First-principles data

When a Cl atom (bonded to 3 Ru of the surface) of reacted TiCl4 (split into Cl3Ti (on O and Ru) and Cl (on Ru)) on Ru(0001) surface with a 1/4 ML p(2×2) oxygen adlayer in hcp hollow sites (coverage 0.99 per nm²) is calculated with r2SCAN+rVV10 (remark: other products may be lower), the minimum adsorbate–substrate bond length d(Cl–Ru) is 2.48 Å, the longest Cl–Ru bond length to the surface is 2.49 Å and the z − z(top heavy atom of the adsorbate-free surface) is 0.7 Å.